Simulation summary

A Ta atom occupying a Nb lattice site (Ta_Nb) (next to 6 S) in trigonal Nb2S3Se (No. 156) (sublattice concentration 1/8) was studied in PBE+D3(BJ) (remark: doubtful), where its density of electronic states g(E) within roughly 0.4 eV on either side of the Fermi level equals 0.670 states/eV per atom. Within PBE, pyrite-type osmium diselenide (remark: doubtful) is found to have a density of electronic states g(E) within roughly 0.4 eV on either side of the Fermi level of 0.082 states/eV per atom. A Ga atom occupying a Sn lattice site (Ga_Sn) in rhombohedral MgSnBi2 (No. 160) (sublattice concentration 1/7) was studied in BLYP (remark: doubtful), where its density of electronic states g(E) within roughly 0.4 eV on either side of the Fermi level equals 0.350 states/eV per atom. Ti2CrN3 (Immm) was studied in LDA, where its density of electronic states g(E) within roughly 0.4 eV on either side of the Fermi level equals 0.424 states/eV per atom, its spin polarization near E_F equals -4.48 % and its maximum site-projected spin moment equals 1.863 μB. Within optB88-vdW, an I atom occupying a Se lattice site (I_Se) (site 1 of 3) in trigonal NbMoSSe3 (No. 156) (sublattice concentration 1/12) is found to have a density of electronic states g(E) within roughly 0.4 eV on either side of the Fermi level of 0.465 states/eV per atom. Within PBEsol, a neutral Ge-on-C antisite defect (Ge_C) (site 3 of 3) in orthorhombic Si6C5Ge (No. 25) (cell size N_atoms = 48) is found to have a density of electronic states g(E) within roughly 0.4 eV on either side of the Fermi level of 0.082 states/eV per atom. Within PBE, a B atom occupying a C lattice site (B_C) in rock-salt tantalum monocarbide (No. 225) (sublattice concentration 1/16) is found to have a density of electronic states g(E) within roughly 0.4 eV on either side of the Fermi level of 0.324 states/eV per atom. In experiments on Ni (Fm-3m), the ordered moment is 0.6 μB (fcc, for Ni, 0 K, neutron diffraction). Within PBE, Ni (Fm-3m) is found to have a density of electronic states g(E) within roughly 0.4 eV on either side of the Fermi level of 1.549 states/eV per atom, a spin polarization near E_F of -67.98 % and a maximum site-projected spin moment of 0.682 μB.